Computed values

Q: What does LDA+SOC give for WMoTe4 (space group P-6m2)?
A: The electron effective mass is 0.45 mₑ.

Q: What does PBEsol give for Cd$_5$LiO$_3$F$_5$ (space group R3m, rhombohedral) ((0001)-plane biaxial strain: +0.5%)?
A: The electron effective mass is 0.25 mₑ.

Q: What does PBEsol give for AlInO$_3$ (space group C2/m, monoclinic)?
A: The electron effective mass is 0.29 mₑ.

Task: estimate the PBEsol result for MgBa$_2$Te$_3$ (space group P-6, hexagonal).
Answer: electron effective mass 0.41 mₑ

Task: estimate the LDA result for ZrRbCsCl$_6$ (space group F-43m, cubic) (remark: doubtful).
Answer: electron effective mass 1.38 mₑ

Task: estimate the PBEsol result for Ti$_2$La$_3$N$_3$O$_4$ (space group I-4m2, tetragonal) (external pressure of 12 GPa).
Answer: electron effective mass 0.39 mₑ

Q: What does PBE give for SnInBr$_3$ (space group Pnma, orthorhombic)?
A: The electron effective mass is 0.33 mₑ.

Task: estimate the PBE+D3(BJ) result for CsCNS (space group Pnma, orthorhombic) ((001)-plane biaxial strain: +0.5%).
Answer: electron effective mass 0.89 mₑ